First-principles data

Task: estimate the r2SCAN meta-GGA result for Si on C's site near the interface of nitrided SiO2 on the polar faces of 4H-SiC (3.1 Å into the 4H-SiC from interface 2, the C face, (000-1), of 4H-SiC against nitrided SiO2, at a site bonded to 4 Si) (remark: one site in one model; one charge is only metastable; includes a wider rearrangement of the stack; not converged with the cell's size; the same calculation in HSE06 missed its lab check).
Answer: defect level (+4/+3) above EV of 4H-SiC -0.05 eV and defect level (+4/+1) above EV of 4H-SiC -0.09 eV